Simulation summary

At the ωB97X-D3(BJ) level, gaseous SnH2(NMe2)2⁻ (doublet, anion of: bis(dimethylamido)dihydridotin) (remark: the ion is at best metastable) shows a lowest Hirshfeld atomic spin population of any monatomic H ligand on the central Sn of 0.01, a maximum Hirshfeld spin population (α − β) of one monoatomic hydrogen ligand on the central tin of 0.19, an algebraically smallest sum of Hirshfeld atomic spin populations over one NMe2 ligand of 0.03 and a max. Hirshfeld spin on one NMe2 ligand of 0.25.